{"compound": "Cs₂TcOF₅", "space_group": "I4mm", "method": "r²SCAN", "μ0M [T]": 0.12}
{"compound": "CaFeO₃", "space_group": "R3̄c", "method": "r²SCAN+U", "μ0M [T]": 0.87, "spin polarization at EF [%]": 100}